gas-phase reaction SiBr2 → SiBr + Br by a collision-limit estimate on ωB97M-V//PBE0-D3(BJ) with Lindemann falloff (remark: not checked against measurements) -> log10 of an upper bound on the rate constant in s⁻¹ at 300 °C, in 100 Pa of N2 -22.6
adlayer of Cp on Si/Ti-terminated C54-TiSi2(131) (axes a < b < c), 1.11 nm² cell by r2SCAN+rVV10//rev-vdW-DF2 (remark: not checked against measurements; a forced packing, past saturation) -> average formation energy per adsorbate at a coverage of 4.5 nm⁻², relative to gas-phase CH4 and H2 6.09 eV, average formation energy per adsorbate at a coverage of 5.4 nm⁻², relative to gas-phase CH4 and H2 6.49 eV